{"compound": "crystalline WC gate on Al2O3", "method": "DFT-r2SCAN", "remark": "a learned potential made the glass; this method failed its lab check", "effective work function (EWF) [eV]": 4.012}
{"compound": "crystalline OsV gate on Al2O3, interfacial oxygen 7 nm⁻²", "method": "DFT-r2SCAN", "remark": "a learned potential made the glass; this method failed its lab check", "effective work function (EWF) [eV]": 4.882}
{"compound": "FeW gate on SiO2", "method": "DFT-r2SCAN", "remark": "a learned potential made the glass", "effective work function (EWF) [eV]": 4.224, "Φ_m of the separated electrode [eV]": 4.344, "unrelaxed W_ad [J/m^2]": 1.393}
{"compound": "InTl gate on HfO2", "method": "DFT-r2SCAN", "remark": "a learned potential made the glass; this method failed a lab check: effective work function on HfO₂", "effective work function (EWF) [eV]": 3.943}
{"compound": "largely disordered La gate on Al2O3, interfacial oxygen 7 nm⁻²", "method": "DFT-r2SCAN", "remark": "a learned potential made the glass; this method failed its lab check", "effective work function (EWF) [eV]": 3.096}
{"compound": "AlCo gate on ZrO2", "method": "DFT-r2SCAN", "remark": "a learned potential made the glass; this method failed a lab check: effective work function on HfO₂", "effective work function (EWF) [eV]": 3.977}
{"compound": "Ga3Co gate on HfO2", "method": "DFT-r2SCAN", "remark": "a learned potential made the glass; this method failed a lab check: effective work function on HfO₂", "effective work function (EWF) [eV]": 3.822}
{"compound": "crystalline Al3Ti gate on HfSiO4, interfacial oxygen 7 nm⁻²", "method": "DFT-r2SCAN", "remark": "a learned potential made the glass; this method failed its lab check", "effective work function (EWF) [eV]": 3.904}
{"compound": "crystalline WC on amorphous HfO2 with 7 O/nm² between them", "method": "DFT-r2SCAN", "remark": "a learned potential made the glass; this method failed its lab check", "effective work function (EWF) [eV]": 4.527}
{"compound": "Pd3Cd gate on HfO2", "method": "DFT-r2SCAN", "remark": "a learned potential made the glass; this method failed a lab check: effective work function on HfO₂", "effective work function (EWF) [eV]": 4.629}
{"compound": "MnRe gate on ZrO2", "method": "DFT-r2SCAN", "remark": "a learned potential made the glass; this method failed a lab check: effective work function on HfO₂", "effective work function (EWF) [eV]": 4.224}
{"compound": "crystalline Al3Tc gate on Al2O3", "method": "DFT-r2SCAN", "remark": "a learned potential made the glass; this method failed its lab check", "effective work function (EWF) [eV]": 4.086}
{"compound": "Sc3Sr gate on HfO2", "method": "DFT-r2SCAN", "remark": "a learned potential made the glass; this method failed a lab check: effective work function on HfO₂", "effective work function (EWF) [eV]": 3.219}
{"compound": "crystalline AgPt gate on ZrO2, interfacial oxygen 7 nm⁻²", "method": "DFT-r2SCAN", "remark": "a learned potential made the glass; this method failed its lab check", "effective work function (EWF) [eV]": 6.249}
{"compound": "crystalline Rh3Hf on amorphous HfO2 with 7 O/nm² between them", "method": "DFT-r2SCAN", "remark": "a learned potential made the glass; this method failed its lab check", "effective work function (EWF) [eV]": 4.937}
{"compound": "crystalline Pd3Nb gate on HfO2, interfacial oxygen 7 nm⁻²", "method": "DFT-r2SCAN", "remark": "a learned potential made the glass; this method failed its lab check", "effective work function (EWF) [eV]": 5.275}
{"compound": "Tl3Al gate on ZrO2", "method": "DFT-r2SCAN", "remark": "a learned potential made the glass; this method failed a lab check: effective work function on HfO₂", "effective work function (EWF) [eV]": 3.722}
{"compound": "largely disordered CaMo gate on Al2O3, interfacial oxygen 2 nm⁻²", "method": "DFT-r2SCAN", "remark": "a learned potential made the glass; this method failed its lab check", "effective work function (EWF) [eV]": 3.222}
{"compound": "CdNi gate on SiO2", "method": "DFT-r2SCAN", "remark": "a learned potential made the glass", "effective work function (EWF) [eV]": 3.814, "Φ_m of the separated electrode [eV]": 3.935, "unrelaxed W_ad [J/m^2]": 0.078}
{"compound": "crystalline Ta3Ni on amorphous ZrO2", "method": "DFT-r2SCAN", "remark": "a learned potential made the glass; this method failed its lab check", "effective work function (EWF) [eV]": 3.738}
{"compound": "crystalline AlNb on amorphous ZrO2", "method": "DFT-r2SCAN", "remark": "a learned potential made the glass; this method failed its lab check", "effective work function (EWF) [eV]": 3.784}
{"compound": "largely disordered Tc3Zr gate on Al2O3, interfacial oxygen 7 nm⁻²", "method": "DFT-r2SCAN", "remark": "a learned potential made the glass; this method failed its lab check", "effective work function (EWF) [eV]": 4.592}
{"compound": "Bi on amorphous HfO2", "method": "DFT-r2SCAN", "remark": "a learned potential made the glass; this method failed a lab check: effective work function on HfO₂", "effective work function (EWF) [eV]": 4.415}
{"compound": "W3Nb on amorphous Al2O3", "method": "DFT-r2SCAN", "remark": "a learned potential made the glass; this method failed a lab check: effective work function on HfO₂", "effective work function (EWF) [eV]": 4.087}
{"compound": "crystalline Mo3VC4 gate on Al2O3", "method": "DFT-r2SCAN", "remark": "a learned potential made the glass; this method failed its lab check", "effective work function (EWF) [eV]": 4.229}
{"compound": "largely disordered NiSc gate on ZrO2", "method": "DFT-r2SCAN", "remark": "a learned potential made the glass; this method failed its lab check", "effective work function (EWF) [eV]": 3.576}
{"compound": "crystalline NbTiN2 gate on Al2O3, interfacial oxygen 4.5 nm⁻²", "method": "DFT-r2SCAN", "remark": "a learned potential made the glass; this method failed its lab check", "effective work function (EWF) [eV]": 5.085}
{"compound": "largely disordered Pb3Zr gate on Al2O3, interfacial oxygen 4.5 nm⁻²", "method": "DFT-r2SCAN", "remark": "a learned potential made the glass; this method failed its lab check", "effective work function (EWF) [eV]": 4.465}
{"compound": "Ga3Ir gate on ZrO2", "method": "DFT-r2SCAN", "remark": "a learned potential made the glass; this method failed a lab check: effective work function on HfO₂", "effective work function (EWF) [eV]": 3.782}
{"compound": "crystalline ScVN2 gate on Al2O3, interfacial oxygen 2 nm⁻²", "method": "DFT-r2SCAN", "remark": "a learned potential made the glass; this method failed its lab check", "effective work function (EWF) [eV]": 4.269}
{"compound": "crystalline Ta3NbC4 gate on ZrO2, interfacial oxygen 2 nm⁻²", "method": "DFT-r2SCAN", "remark": "a learned potential made the glass; this method failed its lab check", "effective work function (EWF) [eV]": 4.352}
{"compound": "largely disordered CdCu gate on HfO2", "method": "DFT-r2SCAN", "remark": "a learned potential made the glass; this method failed its lab check", "effective work function (EWF) [eV]": 3.985}